Calculated properties

1. half-Heusler GaPtTa, v_Ga defect: r2SCAN with HSE06 band edges (remark: further charges may be stable) transition level above valence band (-1/-2) 1.03 eV, transition level below conduction band (-1/-2) 0.60 eV, transition level above valence band (-2/-3) 1.11 eV, transition level below conduction band (-2/-3) 0.52 eV
2. PrHF₁₀B₂ [No. 11], diffusion of interstitial H, ion charge: 1, path: the easiest: HSE06 on a learned potential's paths migration barrier 0.19 eV
3. Bi₂BaB₄O₁₀ [No. 14], (001)-oriented surface, terminated by O over BO₃, BiO, BaBi, O, B, 2 B, O, O, 2 O, 2 O, O, O, 2 B, B, O and BaBi₂O, from the bulk band edges: HSE06 hybrid DFT electron affinity 1.65 eV
4. Zn3SeS2 [Cc], Se on Zn's site, site 4a at 0.02 0.41 0.01: r2SCAN with HSE06 band edges transition level above valence band (+2/+1) 0.29 eV, transition level below conduction band (+2/+1) 2.69 eV, transition level above valence band (+1/0) 0.90 eV, transition level below conduction band (+1/0) 2.08 eV, transition level above valence band (0/-1) 2.00 eV, transition level below conduction band (0/-1) 0.99 eV
5. AlMg₂AgTe₄ [No. 121], Ag_Mg defect: r2SCAN+rVV10 with HSE06 band edges (remark: further charges may be stable) zero phonon line (electron capture at charge 0) 2.02 eV, relaxation energy (electron capture at charge 0) 0.10 eV, emission peak if radiative (electron capture at charge 0) 1.92 eV, emission width at 300 K (electron capture at charge 0) 0.17 eV
6. HfO2 [Pca21], La on Hf's site next to Si on Hf's site: HSE06 hybrid DFT (remark: the host may rearrange around La_Hf–Si_Hf(+1); the host may rearrange around La_Hf–Si_Hf(+2)) transition level above valence band (+2/+1) 0.41 eV, transition level below conduction band (+2/+1) 5.68 eV
7. MgSrBaSi₂O₇ [No. 4], Li_Sr defect, in the growth that favours it most: r2SCAN with HSE06 band edges (remark: further charges may be stable) formation energy with Fermi level at valence band top (charge 0) 2.12 eV, formation energy with Fermi level at valence band top (charge -1) 3.91 eV
8. indium gallium zinc oxide (InGaZnO₄) [No. 10], Sn_In–W_In complex, an ordered alloy: r2SCAN meta-GGA transition level above valence band (+3/+2) 1.42 eV
9. AlCdSbTe [No. 160], v_Cd defect: HSE06 hybrid DFT (remark: further charges may be stable) transition level above valence band (-1/-2) 0.74 eV, transition level below conduction band (-1/-2) 1.04 eV
10. cadmium silicon diphosphide chalcopyrite, Cd_P defect: HSE06 hybrid DFT (remark: further charges may be stable) emission width at 300 K (hole capture at charge 0) 0.28 eV
11. NbTa₃Se₂ [No. 99]: r2SCAN+rVV10 volume 18.9 Å³ per atom
12. rutile NiF2 [P42/mnm], (101) surface, ending in F over Ni, from the bulk band edges: HSE06 hybrid DFT electron affinity 2.87 eV
13. PtBiCa₂O₆ [No. 14], (111)-oriented surface, terminated by O over 3 O: r2SCAN meta-GGA tensile surface stress averaged over directions 0.9 N/m
14. C₁₃H₁₁ClCuN₃ [No. 36], F_Cl defect, in equilibrium with the phases into which the crystal would decompose: r2SCAN+rVV10 with HSE06 band edges formation energy with Fermi level at valence band top (charge 0) 0.41 eV
15. ZrIn₂F₆ [No. 12], (110)-oriented surface, terminated by In over F, from the bulk band edges: r2SCAN+rVV10 ionization potential 5.57 eV
16. BS2 [P21/c], As on S's site, site 4e at 0.39 0.74 0.78: DD-RSH-CAM transition level above valence band (+1/0) 0.98 eV, transition level below conduction band (+1/0) 3.18 eV, transition level above valence band (0/-1) 2.77 eV, transition level below conduction band (0/-1) 1.39 eV
17. gallia (Ga₂O₃) [No. 12], diffusion of interstitial Br, β-phase, q=-1: r2SCAN meta-GGA (remark: In r2SCAN a form with the displaced host atom further from the guest, or the host further rearranged, lies up to 0.2 eV below the lowest compact form) migration barrier (along [0 1 0]) 0.75 eV, upper bound on the migration barrier (within the (1 0 0) plane) 3.12 eV, upper bound on the migration barrier (in all three dimensions) 3.13 eV
18. Ca4Bi2O9 [P-3c1], neutral Ca vacancy, site 4d at 1/3 2/3 0.31, Ca-rich: r2SCAN meta-GGA defect formation energy 9.82 eV
19. Ga₂GeSe [No. 122], Geᵢ defect: r2SCAN with HSE06 band edges unpaired electrons (charge +2) 0.00, unpaired electrons (charge +1) 1, unpaired electrons (charge 0) 0.00, unpaired electrons (charge -2) 0.00
20. LaNiSi2 [Cmcm], (110) surface, ending in La over Si: r2SCAN meta-GGA work function 2.74 eV
21. AlCs₃P₂ [No. 14], (100)-oriented surface, terminated by Cs over Cs and Cs, from the bulk band edges: r2SCAN+rVV10 electron affinity 0.45 eV
22. α-quartz germanium oxide, F_O defect: PBE0 transition level above valence band (+1/-1) 4.64 eV
23. Sr2Ni2Si [R-3m]: r2SCAN+rVV10 layer thickness between outermost nuclei 4.92 Å, layer strain when freed 0.5 %, layer spacing in the crystal 9.01 Å, shortest contact between layers 4.00 Å
24. wurtzite AlN [P63mc], Si on N's site: r2SCAN with HSE06 band edges (remark: further charges may be stable) emission width at 300 K (hole capture at charge -1) 0.56 eV